Simulation summary

an adlayer of CH3C on Co/Si-terminated CoSi2(110), 1.21 nm² cell; rev-vdW-DF2 (remark: the surface itself rearranges); work function at a coverage of 8.2 per nm² 3.87 eV; average Bader charge per adsorbate at a coverage of 8.2 nm⁻² -1.57 e; work function at a coverage of 9.9 per nm² 3.72 eV; average Bader charge per adsorbate at a coverage of 9.9 nm⁻² -1.62 e
an adlayer of atomic Ti on Si-terminated C54-TiSi2(111), 1.36 nm² cell; rev-vdW-DF2 (remark: lies above a mixture of thinner and denser layers in rev-vdW-DF2; the program warned about an electronic state; may be far too high, as forms that rebuild the surface were set aside); work function at a coverage of 13.2 per nm² 3.88 eV; average Bader charge per adsorbate at a coverage of 13.2 nm⁻² 0.48 e
Ta grown pseudomorphically on Rh(111), 1 monolayer; r²SCAN+rVV10 (remark: the slab's magnetism may be an artefact); work function Φ 5.57 eV; nearest-neighbor distance from the first layer to substrate Rh 2.73 angstrom; QTAIM (Bader) charge per atom of the first layer 0.37 e; size of the outermost atomic layer's Hirshfeld spin moment, per atom 0.00 Bohr magnetons; surface d-band center vs. EF, top layer 0.91 eV
O(ad) layer on Sc/Si-terminated ScSi(010) (cell edges c < a < b), 1.16 nm² cell; rev-vdW-DF2 (remark: the surface itself rearranges); work function at a coverage of 13.8 per nm² 5.06 eV; average Bader charge per adsorbate at a coverage of 13.8 nm⁻² -1.42 e
clean Cu(111), full inhibitor layer of 1,3-dimethylimidazol-2-ylidene (bound by IMe → C5H7N2* + ½ H2), 1.48 nm² cell, 3.4 molecules per nm²; r²SCAN+rVV10; work function 1.78 eV
an adlayer of CO on Si-terminated tetragonal MoSi2(112), 1.24 nm² cell; rev-vdW-DF2 (remark: the surface itself rearranges); work function at a coverage of 6.5 per nm² 5.27 eV; average Bader charge per adsorbate at a coverage of 6.5 nm⁻² -0.73 e; work function at a coverage of 8.1 per nm² 5.34 eV; average Bader charge per adsorbate at a coverage of 8.1 nm⁻² -0.72 e; work function at a coverage of 9.7 per nm² 6.00 eV; average Bader charge per adsorbate at a coverage of 9.7 nm⁻² -0.74 e
V grown pseudomorphically on Mg(0001), 2 monolayers; r²SCAN+rVV10; work function Φ 3.50 eV; nearest-neighbor distance from the first layer to substrate Mg 3.00 angstrom; size of the outermost atomic layer's Hirshfeld spin moment, per atom 2.32 Bohr magnetons; surface d-band center vs. EF, top layer 1.07 eV
clean Ru(0001), full inhibitor layer of pinacolborane (bound by HBpin → BC6H12O2* + ½ H2), 1.57 nm² cell, 2.5 molecules per nm²; r²SCAN+rVV10; work function 3.00 eV
atomic P adlayer on Rh(111), 1.01 nm² cell; rev-vdW-DF2 (remark: the surface itself rearranges; lies above a mixture of thinner and denser layers in rev-vdW-DF2); work function at a coverage of 17.9 per nm² 4.93 eV; average Bader charge per adsorbate at a coverage of 17.9 nm⁻² 0.06 e
initially bare TiN(100) with 11.2 N per nm² removed and 2 O put in place of each, 0.71 nm² cell; rev-vdW-DF2//r²SCAN+rVV10 (remark: a rebuilt layer, which a real surface needn't reach); work function 3.98 eV; shift in work function (ΔΦ) caused by the surface modification 0.80 eV
CH3O adlayer on the Si-terminated HfSi(210) surface (b < c < a), 1.07 nm² cell; rev-vdW-DF2; work function at a coverage of 0.9 per nm² 4.18 eV; average Bader charge per adsorbate at a coverage of 0.9 nm⁻² -0.57 e; work function at a coverage of 1.9 per nm² 3.99 eV; average Bader charge per adsorbate at a coverage of 1.9 nm⁻² -0.58 e; work function at a coverage of 3.7 per nm² 3.84 eV; average Bader charge per adsorbate at a coverage of 3.7 nm⁻² -0.59 e
one Pt atom on freestanding single-layer graphene hosting a DV(555-777) defect, where it lands, in a periodic sheet of 70 atoms; r²SCAN+rVV10; Φ (atom side) 4.52 eV
Cl-covered TaSi2(10-12) surface with Si termination (atomic Cl adlayer), 1.53 nm² cell; rev-vdW-DF2 (remark: the surface itself rearranges; may be far too high, as forms that rebuild the surface were set aside); work function at a coverage of 10.5 per nm² 5.49 eV; average Bader charge per adsorbate at a coverage of 10.5 nm⁻² -0.67 e
Pt grown pseudomorphically on Rh(111), 3 monolayers; r²SCAN+rVV10 (remark: the slab's magnetism may be an artefact); work function Φ 5.93 eV; nearest-neighbor distance from the first layer to substrate Rh 2.75 angstrom; QTAIM (Bader) charge per atom of the first layer -0.08 e; size of the outermost atomic layer's Hirshfeld spin moment, per atom 0.00 Bohr magnetons; surface d-band center vs. EF, top layer -2.47 eV
OH-covered Al/Ni-terminated NiAl(110), 0.94 nm² cell; rev-vdW-DF2; work function at a coverage of 1.1 per nm² 4.38 eV; average Bader charge per adsorbate at a coverage of 1.1 nm⁻² -0.89 e
Al grown pseudomorphically on Mo(100), 2 monolayers; r²SCAN+rVV10 (remark: the slab's magnetism may be an artefact); work function Φ 4.30 eV; nearest-neighbor distance from the first layer to substrate Mo 2.67 angstrom; QTAIM (Bader) charge per atom of the first layer 0.79 e; size of the outermost atomic layer's Hirshfeld spin moment, per atom 0.01 Bohr magnetons